Computed values

| compound | space group | case | theory | remark | result | experiment |
|---|---|---|---|---|---|---|
| Sr2Ca2Bi2Se | I4/mmm | at 4 GPa | WC | - | volume 31.6 Å³/atom | - |
| TiN | No. 194 | - | HSE06 | doubtful: it includes the strain energy of another functional's geometry | energy relative to the WC type structure -94.62 meV/atom | - |
| Cu8Ge | I4/mmm | - | r2SCAN | - | lattice constant a 7.615 Å; lattice constant c 3.684 Å; density 9.033 g/cm³; mean distance to the nearest neighbour 2.520 Å; shortest distance from Ge to its first shell of neighbours 2.556 Å; longest distance from Ge to its first shell of neighbours 2.583 Å | - |
| MnAg5Al | No. 123 | - | TM | - | magnetic moment 0.00 μB/atom | - |
| Hg2BeSTe2 | I-4m2 | - | PBEsol | - | density 7.124 g/cm³; mean distance to the nearest neighbour 2.518 Å; lattice constant a 4.212 Å; lattice constant c 18.32 Å; mean distance from the Be site to its 4 nearest neighbours 2.471 Å | - |
| SrLaSn4 | P2/m | - | PBEsol | - | formation energy -0.54 eV/atom | - |
| FeRuGa | No. 8 | - | r2SCAN | not the ground state | magnetic moment 0.94 μB/atom | - |
| Sn3Si4Ge7 | R3m | R3m order with 43% unlike pairs | GFN1-xTB (tight binding) | - | volume 25.0 Å³/atom | - |
| Y3TaSe7 | No. 63 | - | revTPSS | doubtful: it includes the strain energy of another functional's geometry | formation energy -1.44 eV/atom | - |
| BeZn4S5 | No. 160 | - | HSE06 | - | calculated smallest direct gap 3.728 eV | - |
| TiNi2Al5 | No. 139 | - | SCAN | - | density of states within about 0.2 eV of the Fermi level 0.295 states/eV per atom | - |
| Co3Sb | No. 221 | - | PET-OMat-S (machine-learned potential) | - | formation energy 0.09 eV/atom | - |
| C7H7N5O2S | No. 2 | pressurized to 1.5 GPa | rVV10 | without LO-TO splitting | highest zone-center phonon 3457 cm-1 | - |
| CsMg2Hg2As3 | No. 47 | - | r2SCAN | - | density 6.112 g/cm³; mean distance to the nearest neighbour 2.836 Å; lattice constant a 4.463 Å; lattice constant b 4.485 Å; lattice constant c 10.96 Å; mean distance from the Hg site to its 4 nearest neighbours 2.765 Å | - |
| Cd6ZnS3Te4 | No. 160 | - | PET-MAD-S 1.6 (machine-learned potential) | - | formation energy -0.65 eV/atom | - |
| NbSn2S3Se3 | No. 146 | pressurized to 4 GPa | rev-vdW-DF2 | - | reflectance at 589 nm 37.26 %; refractive index at 589 nm 3.192; extinction coefficient at 589 nm 1.666; refractive index at 193 nm 1.532; extinction coefficient at 193 nm 2.410 | - |
| MnFe3Sn4 | R3 | - | PBEsol+DMFT | - | largest lasting moment of a d shell in the paramagnet 2.656 μB; largest instantaneous moment of a d shell 3.018 μB | - |
| TaVIr10 | No. 44 | - | PET-OMat-S (machine-learned potential) | - | lowest optical phonon at the zone centre (negative if imaginary) 105.4 cm⁻¹ | - |
| MgCo6GaC2 | No. 225 | -3% axial strain in the [111] direction | PBEsol | - | magnetic moment 0.09 μB/atom | - |
| Cr2OTeBr2 | Pmmn | at 1 GPa | rVV10 | - | volume 21.9 Å³/atom | - |
| Sb2InSn | No. 65 | - | PBEsol | - | volume 27.8 Å³/atom | - |
| 15R-SiC | - | +1.6% axial strain in the [1-100] direction | LDA | - | hole mass (harmonic mean over directions) 0.594 m_e | unstrained SiC (alpha, wurtzite, P63mc): hole mass 1 m_e (300 K) |
| AuAlGeSe4 | I-4 | on the lattice of AuAlSiSe4 | MS2 | - | hole mass (harmonic mean over directions) 0.297 m_e | - |
| Ca4Au4Si3Ge | No. 146 | - | r2SCAN | - | density 6.735 g/cm³; mean distance to the nearest neighbour 2.609 Å; lattice constant a 9.161 Å; lattice constant c 11.25 Å; mean distance from the Au site to its 3 nearest neighbours 2.417 Å | - |